{"compound": "ordered Ta0.5Nb0.5N", "space_group": "C2/m", "system": "at 6 GPa", "method": "PBEsol", "DOS near E_F (about ±0.2 eV) [states/eV per atom]": 0.321}
{"compound": "HfCoNiSi2", "space_group": "P4/nmm", "method": "r²SCAN", "remark": "doubtful: it includes the strain energy of another functional's geometry", "heat of formation [eV/atom]": -0.75}
{"compound": "ordered In0.5Ga0.5Sb", "space_group": "P1", "system": "Cm order with 58% unlike pairs", "method": "PET-MAD-S 1.6+D3(BJ) (machine-learned potential)", "total-energy difference E − E(ordered P3m1) [meV per atom]": -3.598}
{"compound": "InGa6AlN8", "space_group": "Cm", "system": "+3% uniaxial strain along [100], other dimensions held", "method": "PBEsol", "directionally averaged hole effective mass (harmonic mean) [m_e]": 0.477, "total energy per atom referenced to zero strain [meV per atom]": 10.89, "stress along the uniaxial loading direction (positive for tension) [GPa]": 9.930}
{"compound": "SnSe (tin(II) selenide)", "system": "ultrathin sheet, on the lattice of GeSe", "method": "HSE06@PBE", "theoretical electronic band gap [eV]": 1.38}
{"compound": "In2AlN3", "space_group": "P-3m1", "system": "+1.2% uniaxial strain along [11-20]", "method": "HSE06@PBE", "theoretical electronic band gap [eV]": 1.84}
{"compound": "beta-cobalt monoaluminide", "system": "at 6 GPa", "method": "revPBE", "remark": "doubtful", "average Fermi velocity [10⁵ m/s]": 2.933}
{"compound": "PbTiO2Te", "space_group": "P4/mmm", "method": "SevenNet-0 (machine-learned potential)", "K_0 [GPa]": 88}
{"compound": "FeF2", "space_group": "P42/mnm", "method": "PBEsol", "remark": "not the ground state; doubtful", "DOS near E_F (about ±0.2 eV) [states/eV per atom]": 0.543}
{"compound": "CsTlBrF2", "space_group": "Imm2", "system": "+2% uniaxial strain along [001], other dimensions held", "method": "PBE", "mean nearest-neighbour distance [Å]": 2.563, "shortest F–neighbor distance in the first coordination shell [Å]": 2.219, "d_max from F to its first coordination shell [Å]": 2.254}
{"compound": "GdFeCoGe2", "space_group": "I-4m2", "method": "SevenNet-l3i5 (machine-learned potential)", "C44 [GPa]": 54.76}
{"compound": "MgAl2", "space_group": "Fd-3m", "system": "-0.75% biaxial strain in the (001) plane", "method": "PBEsol", "DOS near E_F (about ±0.2 eV) [states/eV per atom]": 0.346, "total energy per atom referenced to zero strain [meV per atom]": 0.422, "average in-plane stress (tensile positive) [GPa]": -0.671}
{"compound": "TaW2Mo", "space_group": "P2/m", "method": "SevenNet-0 (machine-learned potential)", "shear modulus (VRH average) [GPa]": 44.15, "E_VRH [GPa]": 125.4, "Voigt-Reuss-Hill Poisson ratio ν_VRH": 0.420, "polycrystalline longitudinal elastic wave velocity v_l [km s⁻¹]": 4.460, "polycrystalline transverse sound velocity [km s⁻¹]": 1.655, "Debye temperature derived from elastic moduli [K]": 219.3}
{"compound": "In4N3Cl3", "space_group": "Cm", "system": "+1% biaxial strain in the (001) plane, other dimensions held", "method": "HSE06@PBE", "remark": "doubtful: the step to a band edge, which was taken from another method's bands, may not hold here", "theoretical electronic band gap [eV]": 0.44}
{"compound": "W3O", "space_group": "P-31c", "method": "PET-OMAD-S (machine-learned potential)", "volume [Å3/atom]": 13.4}
{"compound": "ZrVSe4", "space_group": "Pc", "system": "-1.2% biaxial strain in the (001) plane", "method": "PBEsol", "DOS near E_F (about ±0.4 eV) [states/eV per atom]": 0.366, "spin polarization near E_F [%]": 69.49, "maximum site-projected spin moment [μ_B]": 1.122, "total energy per atom referenced to zero strain [meV per atom]": 2.373, "average in-plane stress (tensile positive) [GPa]": -1.488}